Calculated properties

We ran SevenNet-l3i5+D3(BJ) (machine-learned potential) on In2SiGeO7 (Cm) and found that its isotropic shear modulus μ (Hill approximation) is 50.45 GPa, its modulus of elasticity (Hill average) is 133.9 GPa, its frequency of the highest optical mode at Γ in the computed cell is 1043 cm-1, its mixing energy relative to In$_{2}$Ge$_{2}$O$_{7}$ and In$_{2}$Si$_{2}$O$_{7}$ in the C2/m structure is 3.19 meV/atom, its VRH Poisson's ratio is 0.327 and its polycrystalline longitudinal elastic wave velocity v$_{l}$ is 6.107 km/s.
We ran rigid-ion Morse (force field) on AlSc$_{3}$ZnMgO$_{8}$ (R3m, #160) and found that its isotropic shear modulus μ (Hill approximation) is 75.52 GPa, its modulus of elasticity (Hill average) is 197.9 GPa, its frequency of the highest optical mode at Γ in the computed cell is 796.5 cm-1, its mixing energy relative to MgZnAl$_{4}$O$_{8}$ and MgZnSc$_{4}$O$_{8}$ in the F$\bar{4}$3m structure is 45.76 meV/atom, its VRH Poisson's ratio is 0.310 and its polycrystalline longitudinal elastic wave velocity v$_{l}$ is 8.314 km/s.